| formula | case | functional | remark | relative energy of the upright or heaped isomer with respect to the flat-lying isomer [eV] |
|---|---|---|---|---|
| Mg cluster (n = 5) deposited on α-cristobalite SiO2(101) with 4.9 Q³ (single) silanols per nm² | unreacted with the surface | rev-vdW-DF2 | the same calculation in r2SCAN+rVV10 missed its lab check; may include a change of the surface itself | -0.57 |